DFT results

At the DFT-PBE level, rock-salt InN (Fm-3m) (on the lattice of HfN) shows an isotropic Poisson ratio (VRH) of 0.289, a vL (polycrystal) of 6.910 km s⁻¹, a transverse wave speed cT in a polycrystalline solid of 3.767 km s⁻¹ and a θD from elastic constants of 551.7 K. Experimentally, unstrained InN (wurtzite, P63mc) has a Debye temperature of 660 K (calorimetric, calorimetry).